Simulation summary

Compound, Space group, Theory, Result
SrCu, P6_3/mmc, r2SCAN+rVV10, electric field gradient Vzz at Sr -1.17 ×10²¹ V/m²; Sr-site field-gradient asymmetry parameter 0.00; magnitude of CQ(Sr) 8.65 MHz; position of the highest-frequency peak in the strontium NQR spectrum 1.44 MHz
Fe3Co, Cmme, r2SCAN, electric field gradient Vzz at Co -1.25 ×10²¹ V/m²; Co-site field-gradient asymmetry parameter 0.23; magnitude of CQ(Co) 12.7 MHz; position of the highest-frequency peak in the cobalt NQR spectrum 2.70 MHz
ZrPd3Au2, Cmmm, r2SCAN, electric field gradient Vzz at Zr 2.16 ×10²¹ V/m²; Zr-site field-gradient asymmetry parameter 0.08; magnitude of CQ(Zr) 9.20 MHz; position of the highest-frequency peak in the zirconium NQR spectrum 2.76 MHz
Sc3Al, Pm-3m, r2SCAN, electric field gradient Vzz at Sc -0.79 ×10²¹ V/m²; Sc-site field-gradient asymmetry parameter 0.00; magnitude of CQ(Sc) 4.18 MHz; position of the highest-frequency peak in the scandium NQR spectrum 0.896 MHz; electric field gradient Vzz at Al 0.00 ×10²¹ V/m²
Sr2MnZn3Ge4, P-4m2, r2SCAN, electric field gradient Vzz at Sr 1.38 ×10²¹ V/m²; Sr-site field-gradient asymmetry parameter 0.86; magnitude of CQ(Sr) 10.2 MHz; position of the highest-frequency peak in the strontium NQR spectrum 1.59 MHz; electric field gradient Vzz at Mn -1.10 ×10²¹ V/m²; Mn-site field-gradient asymmetry parameter 0.00
C34H28CaN2O8P2, C2, r2SCAN+rVV10, electric field gradient Vzz at N -8.96 ×10²¹ V/m²; N-site field-gradient asymmetry parameter 0.27; magnitude of CQ(N) 4.43 MHz; position of the highest-frequency peak in the nitrogen NQR spectrum 3.62 MHz
BaZnP, C2/m, r2SCAN+rVV10, electric field gradient Vzz at Ba 11.9 ×10²¹ V/m²; Ba-site field-gradient asymmetry parameter 0.17; magnitude of CQ(Ba) 67.7 MHz; position of the highest-frequency peak in the barium NQR spectrum 34.0 MHz; electric field gradient Vzz at Zn 14.7 ×10²¹ V/m²; Zn-site field-gradient asymmetry parameter 0.01
Sc2GaAl3, Pmm2, r2SCAN, electric field gradient Vzz at Ga 6.22 ×10²¹ V/m²; Ga-site field-gradient asymmetry parameter 0.02; magnitude of CQ(Ga) 25.7 MHz; position of the highest-frequency peak in the gallium NQR spectrum 12.9 MHz
NbNiZn, Pmma, r2SCAN, electric field gradient Vzz at Nb 1.18 ×10²¹ V/m²; Nb-site field-gradient asymmetry parameter 0.16; magnitude of CQ(Nb) 9.17 MHz; position of the highest-frequency peak in the niobium NQR spectrum 1.52 MHz; electric field gradient Vzz at Ni 0.85 ×10²¹ V/m²; Ni-site field-gradient asymmetry parameter 0.74
LaFeRhGe2, I-4m2, r2SCAN, electric field gradient Vzz at Rh -0.46 ×10²¹ V/m²; Rh-site field-gradient asymmetry parameter 0.00; electric field gradient Vzz at Ge 8.61 ×10²¹ V/m²; Ge-site field-gradient asymmetry parameter 0.36; magnitude of CQ(Ge) 40.8 MHz; position of the highest-frequency peak in the germanium NQR spectrum 6.73 MHz
Cu2AuSiS4, I-42m, r2SCAN, electric field gradient Vzz at Cu -0.71 ×10²¹ V/m²; Cu-site field-gradient asymmetry parameter 0.00; magnitude of CQ(Cu) 3.77 MHz; position of the highest-frequency peak in the copper NQR spectrum 1.89 MHz; electric field gradient Vzz at Si -0.39 ×10²¹ V/m²; Si-site field-gradient asymmetry parameter 0.00
La4ScAg5, P4/mmm, r2SCAN, electric field gradient Vzz at Sc 1.91 ×10²¹ V/m²; Sc-site field-gradient asymmetry parameter 0.00; magnitude of CQ(Sc) 10.2 MHz; position of the highest-frequency peak in the scandium NQR spectrum 2.18 MHz
K2Hg3Ge2Se8, Aea2, r2SCAN+rVV10, electric field gradient Vzz at K -0.48 ×10²¹ V/m²; K-site field-gradient asymmetry parameter 0.57; magnitude of CQ(K) 0.693 MHz; position of the highest-frequency peak in the potassium NQR spectrum 0.365 MHz; electric field gradient Vzz at Ge 3.11 ×10²¹ V/m²; Ge-site field-gradient asymmetry parameter 0.97
YMnNi2, R-3m, r2SCAN, electric field gradient Vzz at Y -7.90 ×10²¹ V/m²; Y-site field-gradient asymmetry parameter 0.02; electric field gradient Vzz at Mn 6.95 ×10²¹ V/m²; Mn-site field-gradient asymmetry parameter 0.09; magnitude of CQ(Mn) 55.4 MHz; position of the highest-frequency peak in the manganese NQR spectrum 16.6 MHz
Ni5PdTe8, F-43m, r2SCAN, electric field gradient Vzz at Pd 0.00 ×10²¹ V/m²
Ba2GaGeTe5, Cmc2_1, r2SCAN+rVV10, electric field gradient Vzz at Ga 2.29 ×10²¹ V/m²; Ga-site field-gradient asymmetry parameter 0.88; magnitude of CQ(Ga) 9.48 MHz; position of the highest-frequency peak in the gallium NQR spectrum 5.32 MHz; electric field gradient Vzz at Ge -6.26 ×10²¹ V/m²; Ge-site field-gradient asymmetry parameter 0.03
VWMo, C2/m, r2SCAN, electric field gradient Vzz at V 0.32 ×10²¹ V/m²; V-site field-gradient asymmetry parameter 0.61; magnitude of CQ(V) 0.396 MHz; position of the highest-frequency peak in the vanadium NQR spectrum 0.082 MHz; electric field gradient Vzz at W -3.36 ×10²¹ V/m²; W-site field-gradient asymmetry parameter 0.49
Y2NiAg, P4/mmm, r2SCAN, electric field gradient Vzz at Y -0.26 ×10²¹ V/m²; Y-site field-gradient asymmetry parameter 0.00; electric field gradient Vzz at Ni 0.60 ×10²¹ V/m²; Ni-site field-gradient asymmetry parameter 0.00; magnitude of CQ(Ni) 2.37 MHz; position of the highest-frequency peak in the nickel NQR spectrum 1.18 MHz
Cs2TaI4Cl2, C2/m, r2SCAN+rVV10, electric field gradient Vzz at Cs -2.06 ×10²¹ V/m²; Cs-site field-gradient asymmetry parameter 0.12; magnitude of CQ(Cs) 0.171 MHz; position of the highest-frequency peak in the cesium NQR spectrum 0.037 MHz; electric field gradient Vzz at Ta -5.62 ×10²¹ V/m²; Ta-site field-gradient asymmetry parameter 0.15
Dy5Au2Bi, I4/mcm, r2SCAN, electric field gradient Vzz at Bi -14.1 ×10²¹ V/m²; Bi-site field-gradient asymmetry parameter 0.00; magnitude of CQ(Bi) 144 MHz; position of the highest-frequency peak in the bismuth NQR spectrum 24.0 MHz
Sr7Sb3N2, I4/mmm, r2SCAN+rVV10, electric field gradient Vzz at N 0.56 ×10²¹ V/m²; N-site field-gradient asymmetry parameter 0.00; magnitude of CQ(N) 0.279 MHz; position of the highest-frequency peak in the nitrogen NQR spectrum 0.209 MHz
AcCrO4, I4_1/amd, r2SCAN+U, electric field gradient Vzz at Cr 5.66 ×10²¹ V/m²; Cr-site field-gradient asymmetry parameter 0.00; magnitude of CQ(Cr) 20.5 MHz; position of the highest-frequency peak in the chromium NQR spectrum 10.3 MHz; electric field gradient Vzz at Ac -4.45 ×10²¹ V/m²; Ac-site field-gradient asymmetry parameter 0.00
C5H4AgF3N2O3S, C2/c, r2SCAN+rVV10, electric field gradient Vzz at Ag -16.1 ×10²¹ V/m²; Ag-site field-gradient asymmetry parameter 0.41; electric field gradient Vzz at S 2.31 ×10²¹ V/m²; S-site field-gradient asymmetry parameter 0.62; magnitude of CQ(S) 3.87 MHz; position of the highest-frequency peak in the sulfur NQR spectrum 2.06 MHz
Y4SnCSb, Cmcm, r2SCAN, electric field gradient Vzz at Sn -6.79 ×10²¹ V/m²; Sn-site field-gradient asymmetry parameter 0.03; electric field gradient Vzz at C 0.84 ×10²¹ V/m²; C-site field-gradient asymmetry parameter 0.02; electric field gradient Vzz at Sb -8.15 ×10²¹ V/m²; Sb-site field-gradient asymmetry parameter 0.08